crystal, space group, method, mean Bader basin volume V_Bader of Cr [Å3], mean Bader basin volume V_Bader of Pd [Å3], mean Bader basin volume V_Bader of Cu [Å3]
Cu₂Pd₂Cr, #12, r2SCAN, 10.8, 16.4, 12.1